{"formula": "non-crystalline In-Ga oxide of metal composition In:Ga = 1:2", "case": "Ga atom (neighbours O at 1.83, 1.84 and 1.86 Å; nearest metal Ga at 3.11 Å; 2.56 Å from the defect) with the most spin in its sphere at an O vacancy holding one H (charge 0; as H on metal; the missing O was bonded to 3 Ga; nearest metals Ga at 1.6 Å, Ga at 2.2 Å, Ga at 2.6 Å, Ga at 2.8 Å and Ga at 3.1 Å)", "xc": "LAK on r2SCAN geometries", "remark": "not checked against measurements; a learned potential made the glass; the isotropic part lacks core polarization; this form is never the stable one in HSE06", "isotropic ⁶⁹Ga hyperfine coupling [MHz]": 1434, "principal ⁶⁹Ga hyperfine value (smallest in size) [MHz]": 1373, "principal ⁶⁹Ga hyperfine value (middle in size) [MHz]": 1377, "principal ⁶⁹Ga hyperfine value (largest in size) [MHz]": 1553}